First-principles data

Formula & Case & Theory & Remark & Result \\
\hline
gas-phase reaction AlF3 → AlF2 + F & - & RPBE//PBE0-D3(BJ) & not checked against measurements & enthalpy change for the reaction at 298 K 606.4 kJ mol⁻¹ \\
the gas-phase reaction WCl5 + cyclo[NHSiH2NHSiH2] → W(cyclo[NSiH2NHSiH2])Cl4 + HCl & second reactant: a molecular model of a silazane ring of two Si; surface modeled: silicon nitride & PBE0-D3(BJ)//ωB97X-D3(BJ) & not checked against measurements; a structure keeps a stray imaginary mode; strong spin-orbit coupling is left out & molar reaction enthalpy Δ$_r$H at T = 298 K -45.9 kJ mol⁻¹ \\
gas-phase reaction MoOCl3 + H2 → Mo(O)HCl2 + HCl & - & ωB97M(2)//PBE0-D3(BJ) & not checked against measurements & ΔH(298 K) of reaction 81.0 kJ mol⁻¹ \\
gas-phase reaction TeF2 + NH3 → TeF(NH2) + HF & - & CCSD(T)//PBE0-D3(BJ) & not checked against measurements & ΔH(298 K) of reaction -17.0 kJ mol⁻¹ \\